DFT results

We ran r2SCAN on orthorhombic BaZn₂O₃ (Cmc2₁) and found that its ρ is 5.87 g/cm^3, its formation energy ΔE_cp relative to the most competing phases is 8 meV/atom and its cohesive energy of the solid is 4.30 eV/atom.

We ran HSE06 on tetragonal NbO(AsO₄) (P4/n) and found that its calculated E_g (direct) is 5.07 eV.

When trigonal Tb₂GeCl₂ (P3̄m1) is calculated with r2SCAN+D4 (remark: 4f moments left out), the magnetic moment is 0.00 μ_B/atom.

We ran a hydrogen-like model (on r2SCAN+rVV10's band mass) on the Ag interstitial in tetragonal Sr₄Bi₂O (I4mm) (remark: a hydrogen-like estimate) and found that its donor ionisation energy E_C − E_D calculated with HSE06 is 0.01 eV and its deepest defect energy level above the VBM or below the CBM, whichever is closer (DFT-HSE06) is 0.01 eV.

When orthorhombic LiPbInO₄ (Imma) is calculated with r2SCAN+rVV10, the formation energy from the elements is -1.58 eV/atom.

We ran r2SCAN on orthorhombic ErPtGa (Pnma) and found that its ρ is 12.64 g/cm^3, its formation energy ΔE_cp relative to the most competing phases is -70 meV/atom and its electronic DOS g(E_F) is 0.46 per eV per atom.

We ran r2SCAN on hexagonal TmPtIn (P6̄2m) and found that its average volume per atom is 20.9 A^3/atom.

We ran PBEsol on rhombohedral YHf₃N₄ (R3̄m) and found that its formation energy from the elements is -1.90 eV/atom.

When orthorhombic TaRuB (Pmma) is calculated with r2SCAN+rVV10, the formation energy from the elements is -0.68 eV/atom.

When trigonal ThRh₃Zn₂ (P3̄m1) is calculated with r2SCAN, the incompressibility is 156 GPa.

When tetragonal TbMo₂Al₄ (I4/mmm) is calculated with r2SCAN, the average volume per atom is 17.2 A^3/atom.

When Ba5Ag2Au2 (Cmce) is calculated with r2SCAN, the magnetic moment is 0.00 μ_B/atom.

When monoclinic ZnSb₂F₈(201̄) (C2/m) is calculated with r2SCAN+rVV10, the surface energy σ is 0.30 J/m^2.

We ran HSE06 on S8O (Pca21) and found that its calculated band gap E_g is 3.24 eV.

We ran a hydrogen-like model (on r2SCAN's band mass) on the Li interstitial in gallium mononitride (GaN) (remark: a hydrogen-like estimate) and found that its donor energy level below the bottom of the conduction band is 0.03 eV and its deepest defect transition level, from the nearer of the VBM and CBM is 0.03 eV.

When orthorhombic FeCo₆Al₅ (Cmmm) is calculated with r2SCAN, the max. atomic moment is 3.02 μB, the saturation magnetization is 0.00 T, the absolute spin polarisation at the Fermi level is 0.00 % and the energy change from FM to the most stable non-FM ordering is -14 meV per magnetic atom.